{"formula": "reaction Rh(hfac)(CO)2(g) + 7/8 O2(g) → Rh(s) + 5/4 CF4(g) + 23/4 CO(g) + HF(g)", "case": "hfac: hexafluoroacetylacetonate", "xc": "optB88-vdW//rev-vdW-DF2", "remark": "this method missed its lab check, putting depositions too far uphill", "ZPE-uncorrected reaction energy (electronic energies only) [eV]": 0.45, "reaction free energy at 200 °C with each gas at 1 bar [eV]": -4.47, "reaction free energy at 300 °C with each gas at 1 bar [eV]": -5.41, "reaction free energy at 400 °C with each gas at 1 bar [eV]": -6.33}
{"formula": "amorphous In-Ga-Zn oxide (In:Ga:Zn = 3:2:1)", "case": "Ga atom (bonded to 4 O; 3.40 Å from the defect) at interstitial H (charge -1; as H on metal; nearest metals Ga at 1.6 Å, Zn at 1.8 Å, Ga at 2.9 Å, Ga at 3.2 Å and In at 3.4 Å)", "xc": "DFT (r2SCAN)", "remark": "such values missed their lab check; a learned potential made the glass; usually not the lowest form at this charge", "⁷¹Ga quadrupole coupling constant (C_Q) [MHz]": 25.3, "electric field gradient asymmetry parameter": 0.47}
{"formula": "the gas-phase dissociative electron attachment e⁻ + SeMe(NiPr2) → Se(NiPr2)⁻ + CH3", "xc": "r²SCAN-D4//ωB97X-D3(BJ)", "remark": "not checked against measurements", "0 K thermochemical threshold energy [eV]": 0.66}
{"formula": "amorphous oxide with a metal composition of In:Ga:Zn = 1:3:6", "case": "O atom (bonded to 1 Ga and 2 Zn; 2.94 Å from the defect) at interstitial H (charge -1; as a hydroxyl; nearest metals Zn at 2.4 Å, Ga at 2.4 Å, Zn at 2.5 Å, Zn at 2.6 Å and Ga at 2.6 Å)", "xc": "DFT (r2SCAN)", "remark": "such values missed their lab check; a learned potential made the glass; metals trap two of the electrons, and in HSE06 such forms are almost never as stable as charge +1; includes a lasting rearrangement of the glass", "¹⁷O quadrupolar coupling constant C_Q [MHz]": 4.54, "electric field gradient asymmetry parameter": 0.68}
{"formula": "reaction Si3H8* → SiH3SiH2* + SiH3* on Ni-terminated δ-Ni2Si(100) (axes b < a < c) precovered with 2.9 PF3 per nm²", "case": "cell cross-section 1.05 nm^2", "xc": "RPBE//rev-vdW-DF2", "remark": "the layer rearranges into a higher form than its reference, and a lower one may exist; the barrier may be too low, as DFT didn't follow the whole path", "transition-state energy relative to the separately adsorbed products [eV]": 1.51, "saddle-point energy with respect to the gaseous reactant [eV]": -0.88}
{"formula": "amorphous indium-gallium oxide (3:1 In:Ga)", "case": "O atom (bonded to 4 In; 3.71 Å from the defect) at an O vacancy with one H 2.3 Å away (charge -1; as H on metal; the missing O was bonded to 3 In; the metals nearest to the vacant site are In at 1.3 Å, In at 2.0 Å, In at 2.5 Å, In at 3.7 Å and In at 3.8 Å)", "xc": "DFT (r2SCAN)", "remark": "such values missed their lab check; a learned potential made the glass; the structure isn't a minimum in HSE06; it may ionize in a larger cell; metals trap two of the electrons, and in HSE06 such forms are almost never as stable as charge +1", "¹⁷O quadrupolar coupling constant C_Q [MHz]": 3.23, "electric field gradient asymmetry parameter": 0.70}
{"formula": "the reaction SiH2I2* → SiHI2* + H* on Si-terminated PtSi(011) (axes b < a < c) precovered with 5.1 F per nm²", "case": "1.58 nm² cell", "xc": "optB88-vdW//rev-vdW-DF2", "remark": "the same calculation in rev-vdW-DF2 missed its lab check on clean surfaces' barriers; any barrier to entering the layer is left out", "saddle-point energy with respect to the gaseous reactant [eV]": -0.05}
{"formula": "a-Ga₂O₃", "case": "Ga atom (bonded to 4 O; 3.91 Å from the defect) at an O vacancy holding one H (charge -1; as H on metal; the missing O was bonded to 3 Ga; nearest metals Ga at 1.7 Å, Ga at 1.7 Å, Ga at 2.0 Å, Ga at 3.3 Å and Ga at 3.3 Å)", "xc": "LAK on r²SCAN geometries", "remark": "such values missed their lab check; a learned potential made the glass; metals trap two of the electrons; the sign means little, as η is near 1", "⁷¹Ga quadrupole coupling constant (C_Q) [MHz]": 14.2}